Simulation summary

| compound | space group | case | theory | remark | ⁶⁹Ga principal hyperfine coupling constant (smallest in magnitude) [MHz] | gallium-69 hyperfine parameter along the principal axis of second-strongest coupling [MHz] | largest-magnitude principal value of the ⁶⁹Ga hyperfine tensor [MHz] |
|---|---|---|---|---|---|---|---|
| wurtzite GaN | P63mc | interstitial W, charge +2, spin 1, about Cs symmetry, nucleus: Ga with 4 N at 1.92 to 1.97 Å, 3.29 Å from the atom with the most spin, mean of 2 alike | HSE06 hybrid DFT | the isotropic part lacks core polarization | 14.5 | 15.5 | 18.1 |
| beta-Ga2O3 | #12 | pair made of a vacancy on the oxygen sublattice and a vacancy on the oxygen sublattice (V_{O}–V_{O}), charge +1, spin 1/2, on the O site with 3 Ga at a mean 1.91 Å and the O site with 3 Ga at a mean 1.87 Å, about C1 symmetry, nucleus: Ga with 3 O at 1.87 to 1.91 Å and 1 Ga at 2.56 Å, 2.56 Å from the atom with the most spin | HSE06 hybrid DFT | this charge is never the stable one; the isotropic part lacks core polarization | 853 | 858 | 937 |
| zincblende GaP | - | phosphorus antisite on the gallium site (P_{Ga}), charge -1, spin 1/2, about C3v symmetry, nucleus: Ga with 4 P at 2.35 to 2.37 Å, 3.11 Å from the atom with the most spin, mean of 3 alike | HSE06 hybrid DFT | the isotropic part lacks core polarization | -18.8 | -20.9 | -24.9 |